PBE+MBD-FI predicts that TaI₃Br₂ in P6₃/mmc (scheme: MBD-FI, parts: molecules) has an equilibrium volume V_0 calculated with PBE+MBD-FI of 45.02 Å³/atom and a PBE+MBD-FI lattice energy of 64.2 kJ mol⁻¹.